{"compound": "Ag", "system": "substitutional rhenium (ReAg), 1 out of 27", "method": "r2SCAN", "lattice constant a [angstrom]": 4.099, "average distance from the dopant site to its 12 nearest neighbors [angstrom]": 2.884, "lattice volume change on a per-atom basis [%]": -0.268}
{"compound": "Ba3KO9Ru2", "space_group": "P-3m1", "system": "carbon on the oxygen site (CO) (5-fold site), 1 out of 18", "method": "r2SCAN", "remark": "not the ground state", "lattice constant a [angstrom]": 5.864, "unit-cell parameter c [angstrom]": 7.947, "mean nearest-neighbor distance d_NN of the dopant site [angstrom]": 1.670, "lattice volume change on a per-atom basis [%]": 2.258}
{"compound": "C5Hf2MoTi2", "space_group": "R-3m", "system": "scandium on the hafnium site (ScHf), 1 out of 8", "method": "r2SCAN", "lattice constant a [angstrom]": 3.148, "unit-cell parameter c [angstrom]": 38.67, "average distance from the dopant site to its 6 nearest neighbors [angstrom]": 2.284, "lattice volume change on a per-atom basis [%]": -0.172}
{"compound": "Ba4N2HBr", "space_group": "R-3m", "method": "r2SCAN", "lattice constant a [angstrom]": 4.076, "unit-cell parameter c [angstrom]": 44.45, "density ρ [g cm⁻³]": 5.127, "average distance from each atom to its closest neighbor [angstrom]": 2.895, "smallest interatomic separation [angstrom]": 2.776}
{"compound": "pseudobrookite-type Al2O5Ti", "system": "cadmium on the aluminum site (CdAl), 1 out of 12", "method": "r2SCAN", "lattice constant a [angstrom]": 3.607, "b lattice parameter [angstrom]": 9.461, "unit-cell parameter c [angstrom]": 9.848, "average distance from the dopant site to its 6 nearest neighbors [angstrom]": 2.177, "lattice volume change on a per-atom basis [%]": 3.468}
{"compound": "GaIn3N4", "space_group": "P-4m2", "system": "lead on the gallium site (PbGa), 1 out of 8", "method": "r2SCAN", "lattice constant a [angstrom]": 3.456, "unit-cell parameter c [angstrom]": 9.848, "average distance from the dopant site to its 4 nearest neighbors [angstrom]": 2.278, "lattice volume change on a per-atom basis [%]": 1.716}
{"compound": "CaZn", "space_group": "Pm-3m", "experiment": "CaZn (CrB type, Cmcm): density 3.23 g/cm³ (X-ray density, X-ray diffraction)", "method": "r2SCAN", "lattice constant a [angstrom]": 3.653, "density ρ [g cm⁻³]": 3.594, "average distance from each atom to its closest neighbor [angstrom]": 3.163, "smallest interatomic separation [angstrom]": 3.163}
{"compound": "Cd5CuSTe6Zn", "space_group": "P1", "system": "closely spaced dopants", "method": "r2SCAN", "lattice constant a [angstrom]": 7.683, "b lattice parameter [angstrom]": 8.871, "unit-cell parameter c [angstrom]": 14.09, "closest separation of the Cu atom pair [angstrom]": 4.298}
{"compound": "Cl3RhTe6", "space_group": "R-3c", "system": "selenium on the chlorine site (SeCl), 1 out of 12", "method": "r2SCAN+D3(BJ)", "lattice constant a [angstrom]": 14.38, "unit-cell parameter c [angstrom]": 9.755, "average distance from the dopant site to its 2 nearest neighbors [angstrom]": 2.641, "lattice volume change on a per-atom basis [%]": -0.202}
{"compound": "Ba3O9Ti2Zr", "space_group": "P-3m1", "method": "r2SCAN", "lattice constant a [angstrom]": 5.746, "unit-cell parameter c [angstrom]": 7.046}
{"compound": "Ta3MoAs4P4", "space_group": "Cm", "method": "r2SCAN", "lattice constant a [angstrom]": 9.075, "b lattice parameter [angstrom]": 3.362, "unit-cell parameter c [angstrom]": 13.28}
{"compound": "Fe3CoPtNi3", "space_group": "P4mm", "system": "Li substituting for Ni (next to 4 Fe, 4 Ni and 4 Pt), 1 in 12", "method": "PBEsol", "lattice constant a [angstrom]": 3.537, "unit-cell parameter c [angstrom]": 7.280, "average distance from the dopant site to its 12 nearest neighbors [angstrom]": 2.560, "lattice volume change on a per-atom basis [%]": 0.021}